Ga4N3As (Cm) / LDA / density of states within about 0.4 eV of the Fermi energy 0.067 states/eV per atom
Ba2SrAu3O6 (C2/m) / HSE06 (remark: doubtful: the cells may differ in a second way, such as a distortion that only some of them made, so their differences needn't come from the stated change) / density of states within about 0.4 eV of the Fermi energy 0.733 states/eV per atom / max. Γ phonon freq. (computed cell) 683.0 cm^-1 / enthalpy of mixing ΔH_mix from the R-3m end members BaAuO2 and SrAuO2 -13.87 meV/atom
HgSr (No. 221) / HISS / density of states within about 0.4 eV of the Fermi energy 0.572 states/eV per atom
SiW (No. 38) / AM05 / density of states within about 0.4 eV of the Fermi energy 0.353 states/eV per atom
AsBi2Sb5Ti4 (No. 38), -1.2% biaxial strain in the (010) plane / LDA / density of states within about 0.4 eV of the Fermi energy 0.466 states/eV per atom / strain energy 3.844 meV/atom / mean biaxial stress (tension positive) -2.546 GPa
rock-salt ScSb (Fm-3m) / PBEsol / density of states within about 0.4 eV of the Fermi energy 0.219 states/eV per atom / polycrystalline shear modulus in the Voigt-Reuss-Hill approximation 37.67 GPa / VRH Young's modulus 96.19 GPa / C11 167.9 GPa / C12 23.82 GPa / C44 23.65 GPa
Mg3HfZr5N3 (Cm) / r2SCAN / density of states within about 0.4 eV of the Fermi energy 0.546 states/eV per atom / max. Γ phonon freq. (computed cell) 509.5 cm^-1
GaPtSn2Sr (No. 42) / HSE12s / density of states within about 0.4 eV of the Fermi energy 0.296 states/eV per atom
InRu6V4Zn (No. 139) / LDA / density of states within about 0.4 eV of the Fermi energy 0.859 states/eV per atom
Hf2NZn (No. 12) / r2SCAN / density of states within about 0.4 eV of the Fermi energy 0.358 states/eV per atom
LaSn (No. 11) / BEEF-vdW / density of states within about 0.4 eV of the Fermi energy 0.842 states/eV per atom
O7TaTi3 (No. 20) / PBEsol+U / density of states within about 0.4 eV of the Fermi energy 0.251 states/eV per atom / degree of spin polarisation around E_F 48.37 % / largest single-site spin moment (m_max) 0.792 μB